W substituting for Si at the (131) twin boundary in C54 TiSi2, substituting on the most compressed Si site, one solute atom per 0.73 nm², with a the shortest axis and c the longest by r²SCAN (remark: not checked against measurements) => segregation energy relative to a substitutional site in bulk TiSi2 (negative = favorable segregation) -0.48 eV